Computed values

Zn3HgCdSe5 (Imm2), (100) slab, t_film = 8.2 Å; HSE03; calculated smallest direct gap 1.914 eV
Zn2HgS3 (Imm2); N12-SX; calculated smallest direct gap 2.111 eV
CdCa2Sb2 (Cmc21), (010) slab, t_film = 8.6 Å; HSE06; calculated smallest direct gap 0.998 eV
Bi2CdBa2 (Cmc21), (100) slab, t_film = 7.5 Å; HSEsol; calculated smallest direct gap 0.696 eV